Computed values

r²SCAN run on monoclinic HfO₂, pair made of barium replacing hafnium and fluorine replacing oxygen, charge -3, on the O site with 3 Hf at 2.04 to 2.14 Å finished: Bader charge of O (one atom 4.0 Å from the defect's centre) = -1.35 e
r²SCAN on r²SCAN+rVV10 geometries run on hydroxylated hexagonal La₂O₃(0001) (10.0 OH/nm²), surface O atom (bonded to 3 La, and to Al of the adsorbate; 0.7 Å below the adsorbate-free surface's top heavy atom) beside the adsorbed product of the step O-AlMe(OiPr)* + H2O → O-Al(OH)(OiPr)* + CH4 (earlier: AlMe2(OiPr) monomer binds at O-H and loses Me as CH4), coverage 0.83 per nm² (remark: one of several forms of this termination; the surface is metastable, as it has a lower form; the product may have lower forms) finished: Bader charge of O (ground state) = -1.52 e
r²SCAN on r²SCAN+rVV10 geometries run on α-cristobalite SiO₂(101) surface with 4.9 single silanol groups per nm², O atom (in C8H24N4O3Ta; bonded to 2 O) of the adsorbed product of the step O-Ta(NMe2)4* + O3 → O-Ta(NMe2)3(NMeCH2-OOOH)* (earlier: Ta(NMe2)5 binds at O-H and loses NMe2 as HNMe2), coverage 0.61 per nm² (remark: the product may have lower forms; less sure, as electrons probably drifted into a level that the hole pulls down) finished: Bader charge of O (with the core hole, counting its charge) = -0.01 e, adsorbate's gain of Bader electrons with the core hole (which overstates the charge transfer) = 0.10